Computed values

According to r2SCAN+rVV10, the reaction HfCl4 → HfCl3* + Cl* at a full inhibitor layer of benzenethiol (bound by PhSH → C6H5* + S* + ½ H2; 2.0 per nm²) on W(110) (clean surface) (1.48 nm² periodic slab model) (remark: not checked against measurements) has a transition-state energy (relative to the separated reactants) of -1.17 eV, an activation barrier (from the adsorbed state) of 0.14 eV, a shift of the transition-state energy by the inhibitor (inhibited less uninhibited surface, each at its best site) of 1.85 eV and a reaction energy (from the separated reactants to the adsorbed products) of -1.29 eV.
According to rev-vdW-DF2//r2SCAN+rVV10, the reaction [C6H7N]* + Ru(tmm)(CO)3 → [C6H7N]Ru(tmm)(CO)2* + CO (Ru(tmm)(CO)3 = tricarbonyl(trimethylenemethane)ruthenium) at a full inhibitor layer of aniline (bound by aniline → aniline*; 1.8 per nm²) on bare Pt(111) (1.67 nm² cell) (remark: not checked against measurements; a spectator ligand has slipped on or left its metal; an unconfirmed saddle) has a transition-state energy (relative to the separated reactants) of 0.01 eV and an activation barrier (from the adsorbed state) of 0.58 eV.
According to ωB97M-V//r2SCAN+rVV10, the reaction Mo(CO)6 → MoC6O6(NH2)* (in which the surface's Si-N bond parts, with what it took from the surface in brackets) at a full inhibitor layer of butyltrihydroxysilane (bound by Si(nBu)(OH)3 + NH2* → SiC4H11O3* + NH3; 3.4 per nm²) on a-Si3N4 slab terminated by NH2 (4.3 nm⁻²) and NH (4.3 nm⁻²) (1.16 nm² periodic slab model) (remark: not checked against measurements; from a constrained structure, not a true saddle; its edge-sharing tetrahedra may be unusually reactive; one patch of a glass that a learned potential made; the slab has a lower form) has a transition-state energy (relative to the separated reactants) of 3.85 eV, an activation barrier (from the adsorbed state) of 4.41 eV and a shift of the transition-state energy by the inhibitor (inhibited less uninhibited surface, each at its best site) of 2.69 eV.
At the r2SCAN+rVV10 level, the reaction P-O + HF → P-F + H-O of one molecule with one P-O bond in BPSG with an atomic ratio B:P:Si = 3:2:14 (modeled as Si28B6P4O75) (for one 1.56 Å bond taken as typical, with O (linking 1 P and 1 Si at 151°) displaced from the attacked P (4-fold coordinated by O)) (remark: barely checked against measurements; the glass is a bond-switching model; other bonds change too; probably about 0.2 eV too low, to judge by coupled cluster on molecules; the highest of 3 saddles; the H passes by way of another atom; a higher saddle may lie on the way) shows a transition-state energy (relative to the free gas and the empty glass) of 0.82 eV and an activation barrier (from the molecule's lowest state beside the bond) of 1.40 eV.
At the r2SCAN+rVV10 level, the reaction [C6H5N]H* + Ru(EtCp)2 → [C6H5N]Ru(EtCp)* + EtCpH (Ru(EtCp)2 = bis(ethylcyclopentadienyl)ruthenium) at a full inhibitor layer of aniline (bound by aniline + OH* → C6H6N* + H2O; 4.5 per nm²), less one molecule per cell, on a-Al2O3 (7.2 OH/nm²) (1.11 nm² periodic slab model) (remark: not checked against measurements; a higher saddle may lie on the way; one patch of a glass that a learned potential made; the slab has a lower form) shows a transition-state energy (relative to the separated reactants) of 3.20 eV.
At the r2SCAN on r2SCAN+rVV10 geometries level, the reaction Si-F + HCl → Si-Cl + HF of one molecule with one Si-F bond in FSG dielectric (SiOF) with [F] = 7 at.% (Si36F8O68) (one 1.58 Å bond sampled as typical, leaving F initially bonded to 1 Si, attacked Si lying 1.58 Å from its F neighbour and 1.60, 1.60 and 1.63 Å from its three O neighbours) (remark: barely checked against measurements; the glass is a bond-switching model; probably about 0.2 eV too low, to judge by coupled cluster on molecules) shows a transition-state energy (relative to the free gas and the empty glass) of 1.83 eV and an activation barrier (from the molecule's lowest state beside the bond) of 1.83 eV.
According to HSE06-D3(BJ)//r2SCAN+rVV10, the reaction Hf(NMe2)4 → Hf(NMe2)3* + NMe2* (Hf(NMe2)4 = tetrakis(dimethylamido)hafnium) at a full inhibitor layer of butylphosphonic acid (bound by BuPO3H2 + OH* → PC4H10O3* + H2O; 5.6 per nm²), less one molecule per cell, on model native oxide of Cu: Cu2O(100), bridging OH coverage 5.6 per nm² (1.43 nm² periodic slab model) (remark: not checked against measurements; from a constrained structure, not a true saddle; the reference layer relaxed to a lower form) has a transition-state energy (relative to the separated reactants) of 7.37 eV and an activation barrier (from the adsorbed state) of 8.10 eV.
At the rev-vdW-DF2 on r2SCAN+rVV10 geometries level, the reaction Si-O + HCl → Si-Cl + H-O of one molecule with one Si-O bond in Si2N2O glass (scission of one 1.63 Å bond chosen for its low-lying transition state, with 3 O and 1 N around the attacked silicon and 2 Si subtending 122° at the leaving oxygen) (remark: barely checked against measurements; a learned potential made the glass; probably about 0.2 eV too low, to judge by coupled cluster on molecules; the attacked bond doesn't fully break) shows a transition-state energy (relative to the free gas and the empty glass) of 0.82 eV and an activation barrier (from the molecule's lowest state beside the bond) of 0.81 eV.
At the ωB97M-V//r2SCAN+rVV10 level, the reaction [C5H7O2]* + Ru(tmm)(CO)3 → [C5H7O2]Ru(tmm)(CO)2* + CO (Ru(tmm)(CO)3 = tricarbonyl(trimethylenemethane)ruthenium) at a full inhibitor layer of acetylacetone (enol) (bound by Hacac + OH* → C5H7O2* + H2O; 3.0 per nm²) on hydroxylated monoclinic ZrO2(-111) with 4.5 bridging OH nm⁻² (1.33 nm² periodic slab model) (remark: not checked against measurements; from a constrained structure, not a true saddle) shows a transition-state energy (relative to the separated reactants) of 4.58 eV and an activation barrier (from the adsorbed state) of 5.11 eV.
At the optB88-vdW//r2SCAN+rVV10 level, the reaction Hf(NMe2)4 → C8H23HfN4* + H* (by C-H scission; Hf(NMe2)4 = tetrakis(dimethylamido)hafnium) at a full inhibitor layer of acetic acid (bound by AcOH → C2H3O* + O* + ½ H2; 3.9 per nm²), less one molecule per cell, on Mo(110) (clean surface) (1.54 nm² periodic slab model) (remark: not checked against measurements; an unconfirmed saddle) shows a transition-state energy (relative to the separated reactants) of -1.28 eV, an activation barrier (from the adsorbed state) of 0.38 eV and a shift of the transition-state energy by the inhibitor (inhibited less uninhibited surface, each at its best site) of 1.49 eV.
At the rev-vdW-DF2 on r2SCAN+rVV10 geometries level, the reaction Al-O + H2O → Al-OH + H-O of one molecule with one Al-O bond in Al2SiO5 glass (one representative bond, d(Al–O) = 1.8 Å, forming ∠Al–O–Al = 123° and 127°, attacked Al bound to 4 O, leaving O to 3 Al) (remark: barely checked against measurements; a learned potential made the glass; other bonds change too; probably about 0.2 eV too low, to judge by coupled cluster on molecules; the search is unsure in glasses with a metal; the attacked bond doesn't fully break) shows a transition-state energy (relative to the free gas and the empty glass) of 1.82 eV and an activation barrier (from the molecule's lowest state beside the bond) of 0.94 eV.
According to r2SCAN+rVV10, the reaction O-H* + Hf(NO3)4 → O-Hf(NO3)3* + HNO3 on TiN(111) + 1 ML O (next-layer N sites) + 1/3 ML H (on O) (0.93 nm² periodic slab model) (remark: this method missed its lab check on barriers; a lower path may exist) has a transition-state energy (relative to the separated reactants) of -0.67 eV.